formula; case; functional; remark; isotropic part of the 57Fe hyperfine tensor at the atom with the largest spin, charge state +1 [MHz]
Ga-site Fe near the a-Al₂O₃/a-InGa₃Zn₂O₈ interface; 0.4 Å into the amorphous InGa3Zn2O8 from interface 1, at a site bonded to 4 O; HSE06; "one site in one model; this method missed its lab check"; -18.2
interstitial Fe defect in the near-interface region of model 2 of the SiO₂/Si(001) stack; 1.5 Å into the Si from interface 1, bonded to 4 O at charge +2, bonded to 6 Si at charge -2; HSE06; "one site in one model; the defect moves or rebonds away from this site; a charge may be bound only by the small cell; this method missed its lab check"; -59.2